First-principles data

ZnO (P63mc) with Lu on 6.25% of the Zn sites (2.6×10²¹ cm⁻³), periodic array of neutral dopants, at the undoped r2SCAN lattice, no spin-orbit coupling
functional: HSE06 on r2SCAN geometries
remark: this method missed its lab check
optical band gap widening of the undoped host with the same number of electrons in the rigid-band model: 1.999 eV
optical effective mass of the undoped host in the rigid-band approximation at the same electron concentration: 0.550 m_0
unscreened free-carrier plasma energy from rigid filling of the undoped host's conduction bands to the same electron concentration: 2.57 eV

In2O3 (Ia-3) with Sn on 3.12% of the In sites (9.5×10²⁰ cm⁻³), periodic array of neutral dopants, site beside 6 O, at the undoped r2SCAN lattice, site symmetry -3, no spin-orbit coupling
functional: r2SCAN meta-GGA
remark: the same calculation in HSE06 missed its lab check; another form is close in energy, and other methods may prefer it
optical band gap widening of the undoped host with the same number of electrons in the rigid-band model: 1.221 eV
optical effective mass of the undoped host in the rigid-band approximation at the same electron concentration: 0.389 m_0
unscreened free-carrier plasma energy from rigid filling of the undoped host's conduction bands to the same electron concentration: 1.84 eV

ZnO (P63mc) with In on 6.25% of the Zn sites (2.6×10²¹ cm⁻³), periodic array of neutral dopants, at the undoped r2SCAN lattice, no spin-orbit coupling
functional: r2SCAN meta-GGA
remark: the same calculation in HSE06 missed its lab check
optical band gap widening of the undoped host with the same number of electrons in the rigid-band model: 1.998 eV
optical effective mass of the undoped host in the rigid-band approximation at the same electron concentration: 0.584 m_0
unscreened free-carrier plasma energy from rigid filling of the undoped host's conduction bands to the same electron concentration: 2.50 eV

InAs:Ge (F-43m, N_Ge = 6.6×10²⁰ cm⁻³, 3.7% of In sites), periodic array of neutral dopants, at the undoped r2SCAN+rVV10 lattice, no spin-orbit coupling
functional: r2SCAN meta-GGA
remark: the same calculation in HSE06 missed its lab check; the sampled k-points may miss some valleys
increase in the absorption threshold energy on adding the same number of electrons to the undoped host in jellium: 1.438 eV
m*_opt (undoped host + jellium, same electron concentration): 0.238 m_0
unscreened plasma energy Ep of the undoped host with an equal conduction-electron density on a uniform positive background: 1.95 eV

ZnO in the P63mc structure containing 8.8×10²⁰ indium impurities per cubic centimeter on 2.08% of the zinc lattice positions, periodic array of neutral dopants, at the undoped r2SCAN lattice, no spin-orbit coupling
functional: TASK on r2SCAN geometries
remark: the same calculation in HSE06 missed its lab check
optical band gap widening of the undoped host with the same number of electrons in the rigid-band model: 1.097 eV
optical effective mass of the undoped host in the rigid-band approximation at the same electron concentration: 0.432 m_0
unscreened free-carrier plasma energy from rigid filling of the undoped host's conduction bands to the same electron concentration: 1.68 eV

crystalline InP (F-43m) containing 6.25 Se_P impurities per hundred P sites (1.2×10²¹ cm⁻³), periodic array of neutral dopants, at the undoped r2SCAN+rVV10 lattice, no spin-orbit coupling
functional: HSE06 on r2SCAN geometries
remark: this method missed its lab check; the sampled k-points may miss some valleys
increase in the absorption threshold energy on adding the same number of electrons to the undoped host in jellium: 1.182 eV
m*_opt (undoped host + jellium, same electron concentration): 0.290 m_0
unscreened plasma energy Ep of the undoped host with an equal conduction-electron density on a uniform positive background: 2.41 eV

crystalline InAs (F-43m) containing 6.25 Be_In impurities per hundred In sites (1.1×10²¹ cm⁻³), periodic array of neutral dopants, at the undoped r2SCAN+rVV10 lattice, no spin-orbit coupling
functional: TASK on r2SCAN geometries
remark: the same calculation in HSE06 missed its lab check
shift of the absorption edge to higher energy: 0.627 eV
hole effective mass from the plasma frequency: 0.503 m_0
ωp (unscreened): 1.74 eV

InP (F-43m) with Be on 3.12% of the In sites (6.1×10²⁰ cm⁻³), periodic array of neutral dopants, at the undoped r2SCAN+rVV10 lattice, no spin-orbit coupling
functional: TASK on r2SCAN geometries
remark: the same calculation in HSE06 missed its lab check
shift of the absorption edge to higher energy: 0.321 eV
hole effective mass from the plasma frequency: 0.511 m_0
ωp (unscreened): 1.29 eV

GaAs:Ge (F-43m, N_Ge = 6.9×10²⁰ cm⁻³, 3.12% of As sites), periodic array of neutral dopants, at the undoped r2SCAN lattice, no spin-orbit coupling
functional: TASK on r2SCAN geometries
remark: the same calculation in HSE06 missed its lab check
shift of the absorption edge to higher energy: 0.341 eV
hole effective mass from the plasma frequency: 0.395 m_0
ωp (unscreened): 1.55 eV

Ge:B (Fd-3m, 3.12 at.% substitutional, N_B = 1.4×10²¹ cm⁻³), periodic array of neutral dopants, at the undoped r2SCAN lattice, no spin-orbit coupling, conduction band edge taken at L
functional: LAK on r2SCAN geometries
remark: the same calculation in HSE06 missed its lab check
shift of the absorption edge to higher energy: 0.798 eV
hole effective mass from the plasma frequency: 0.334 m_0
ωp (unscreened): 2.38 eV

ZnO in the P63mc structure containing 8.8×10²⁰ silicon impurities per cubic centimeter on 2.08% of the zinc lattice positions, periodic array of neutral dopants, at the undoped r2SCAN lattice, no spin-orbit coupling
functional: r2SCAN meta-GGA
remark: the same calculation in HSE06 missed its lab check
optical band gap widening of the undoped host with the same number of electrons in the rigid-band model: 1.648 eV
optical effective mass of the undoped host in the rigid-band approximation at the same electron concentration: 0.523 m_0
unscreened free-carrier plasma energy from rigid filling of the undoped host's conduction bands to the same electron concentration: 2.16 eV

InAs:Si (F-43m, N_Si = 2.8×10²⁰ cm⁻³, 1.56% of In sites), periodic array of neutral dopants, at the undoped r2SCAN+rVV10 lattice, no spin-orbit coupling
functional: LAK on r2SCAN geometries
remark: the same calculation in HSE06 missed its lab check; the sampled k-points may miss some valleys
increase in the absorption threshold energy on adding the same number of electrons to the undoped host in jellium: 1.149 eV
m*_opt (undoped host + jellium, same electron concentration): 0.242 m_0
unscreened plasma energy Ep of the undoped host with an equal conduction-electron density on a uniform positive background: 1.26 eV

GaAs:Se (F-43m, N_Se = 8.1×10²⁰ cm⁻³, 3.7% of As sites), periodic array of neutral dopants, at the undoped r2SCAN lattice, no spin-orbit coupling
functional: r2SCAN meta-GGA
remark: the same calculation in HSE06 missed its lab check
optical band gap widening of the undoped host with the same number of electrons in the rigid-band model: 0.826 eV
optical effective mass of the undoped host in the rigid-band approximation at the same electron concentration: 0.204 m_0
unscreened free-carrier plasma energy from rigid filling of the undoped host's conduction bands to the same electron concentration: 2.34 eV

rhombohedral InGaZnO4 (R3m) with Sn substituting for 11.1% of the Ga (1.4×10²¹ dopants per cm³), crystal with Ga and Zn in separate layers, periodic array of neutral dopants, at the undoped r2SCAN lattice, no spin-orbit coupling
functional: HSE06 on r2SCAN geometries
remark: this method missed its lab check
optical band gap widening of the undoped host with the same number of electrons in the rigid-band model: 1.341 eV
optical effective mass of the undoped host in the rigid-band approximation at the same electron concentration: 0.455 m_0
unscreened free-carrier plasma energy from rigid filling of the undoped host's conduction bands to the same electron concentration: 2.03 eV

InAs (F-43m) with Ge on 3.12% of the As sites (5.6×10²⁰ cm⁻³), periodic array of neutral dopants, at the undoped r2SCAN+rVV10 lattice, no spin-orbit coupling
functional: HSE06 on r2SCAN geometries
remark: this method missed its lab check
shift of the absorption edge to higher energy: 0.323 eV
hole effective mass from the plasma frequency: 0.443 m_0
ωp (unscreened): 1.31 eV

InAs:Cd (F-43m, N_Cd = 6.6×10²⁰ cm⁻³, 3.7% of In sites), periodic array of neutral dopants, at the undoped r2SCAN+rVV10 lattice, no spin-orbit coupling
functional: LAK on r2SCAN geometries
remark: the same calculation in HSE06 missed its lab check
Burstein–Moss shift of the undoped host at the same hole concentration in the rigid-band approximation: 0.382 eV
conductivity effective mass of the undoped host with the same number of holes in the rigid-band model: 0.494 m_0
unscreened plasma energy of the undoped host in the rigid-band approximation at the same hole concentration: 1.35 eV

germanium (space group Fd-3m) substitutionally doped with thallium to 6.8×10²⁰ atoms/cm³ (1.56 atomic percent), periodic array of neutral dopants, at the undoped r2SCAN lattice, no spin-orbit coupling, conduction band edge taken at L
functional: TASK on r2SCAN geometries
remark: the same calculation in HSE06 missed its lab check
Burstein–Moss shift of the undoped host at the same hole concentration in the rigid-band approximation: 0.671 eV
conductivity effective mass of the undoped host with the same number of holes in the rigid-band model: 0.267 m_0
unscreened plasma energy of the undoped host in the rigid-band approximation at the same hole concentration: 1.88 eV

InAs (F-43m) with Ge on 6.25% of the In sites (1.1×10²¹ cm⁻³), periodic array of neutral dopants, at the undoped r2SCAN+rVV10 lattice, no spin-orbit coupling
functional: r2SCAN meta-GGA
remark: the same calculation in HSE06 missed its lab check; the sampled k-points may miss some valleys
increase in the absorption threshold energy on adding the same number of electrons to the undoped host in jellium: 1.555 eV
m*_opt (undoped host + jellium, same electron concentration): 0.256 m_0
unscreened plasma energy Ep of the undoped host with an equal conduction-electron density on a uniform positive background: 2.45 eV

InAs (F-43m) with S on 3.7% of the As sites (6.6×10²⁰ cm⁻³), periodic array of neutral dopants, at the undoped r2SCAN+rVV10 lattice, no spin-orbit coupling
functional: TASK on r2SCAN geometries
remark: the same calculation in HSE06 missed its lab check
optical band gap widening of the undoped host with the same number of electrons in the rigid-band model: 1.403 eV
optical effective mass of the undoped host in the rigid-band approximation at the same electron concentration: 0.264 m_0
unscreened free-carrier plasma energy from rigid filling of the undoped host's conduction bands to the same electron concentration: 1.85 eV

GaAs (F-43m) with Sn on 3.7% of the Ga sites (8.1×10²⁰ cm⁻³), periodic array of neutral dopants, at the undoped r2SCAN lattice, no spin-orbit coupling
functional: TASK on r2SCAN geometries
remark: the same calculation in HSE06 missed its lab check
optical band gap widening of the undoped host with the same number of electrons in the rigid-band model: 0.763 eV
optical effective mass of the undoped host in the rigid-band approximation at the same electron concentration: 0.214 m_0
unscreened free-carrier plasma energy from rigid filling of the undoped host's conduction bands to the same electron concentration: 2.29 eV

rhombohedral InGaZnO4 (R3m) with Zr substituting for 11.1% of the In (1.4×10²¹ dopants per cm³), crystal with Ga and Zn in separate layers, periodic array of neutral dopants, at the undoped r2SCAN lattice, no spin-orbit coupling
functional: r2SCAN meta-GGA
remark: the same calculation in HSE06 missed its lab check
optical band gap widening of the undoped host with the same number of electrons in the rigid-band model: 1.350 eV
optical effective mass of the undoped host in the rigid-band approximation at the same electron concentration: 0.467 m_0
unscreened free-carrier plasma energy from rigid filling of the undoped host's conduction bands to the same electron concentration: 2.01 eV

P42/mnm SnO2 containing 5.7×10²⁰ F atoms/cm³ in place of 1.04% of the O atoms, periodic array of neutral dopants, at the undoped r2SCAN lattice, no spin-orbit coupling
functional: LAK on r2SCAN geometries
remark: the same calculation in HSE06 missed its lab check
optical band gap widening of the undoped host with the same number of electrons in the rigid-band model: 0.990 eV
optical effective mass of the undoped host in the rigid-band approximation at the same electron concentration: 0.350 m_0
unscreened free-carrier plasma energy from rigid filling of the undoped host's conduction bands to the same electron concentration: 1.50 eV

rhombohedral InGaZnO4 (R3m) with Ti substituting for 11.1% of the Zn (1.4×10²¹ dopants per cm³), crystal with Ga and Zn in separate layers, periodic array of neutral dopants, at the undoped r2SCAN lattice, no spin-orbit coupling
functional: TASK on r2SCAN geometries
remark: the same calculation in HSE06 missed its lab check
optical band gap widening of the undoped host with the same number of electrons in the rigid-band model: 1.265 eV
optical effective mass of the undoped host in the rigid-band approximation at the same electron concentration: 0.476 m_0
unscreened free-carrier plasma energy from rigid filling of the undoped host's conduction bands to the same electron concentration: 1.99 eV

GaN in the P63mc structure containing 9.2×10²⁰ cadmium impurities per cubic centimeter on 2.08% of the gallium lattice positions, periodic array of neutral dopants, at the undoped r2SCAN lattice, no spin-orbit coupling
functional: r2SCAN meta-GGA
remark: the same calculation in HSE06 missed its lab check
shift of the absorption edge to higher energy: 0.025 eV